Crystal & Space group & Theory & Remark & Relative energy vs. the Pbcn polymorph [meV atom⁻¹] \\
\hline
corundum-type In2O3 & R-3c & r2SCAN+D3(BJ) & doubtful: it includes the strain energy of another functional's geometry & -14.54 \\